With r2SCAN+rVV10, we obtain for Au3K3Cl8 in C2/c a V/N of 26.3 Å³/atom.
With r2SCAN+rVV10, we obtain for HgBe2In2I6 in P-1 a V/N of 35.1 Å³/atom.
Calculations on Rh2Co in P-3m1 with DFT-r2SCAN yield a V/N of 13.0 Å³/atom.
Calculations on Al4SrBaO8 in P-31m with DFT-r2SCAN yield a V/N of 13.6 Å³/atom.
With DFT-r2SCAN, we obtain for Al4Pt3NiY2 in P-4m2 a V/N of 17.8 Å³/atom.
With r2SCAN+rVV10, we obtain for C12H5CrF10O2P in P-1 a V/N of 11.1 Å³/atom.
With r2SCAN+U, we obtain for CuMgPt2O6 in Cmmm a V/N of 10.8 Å³/atom.
Calculations on Al2Ta2Ti in P4/mbm with DFT-r2SCAN yield a V/N of 16.8 Å³/atom.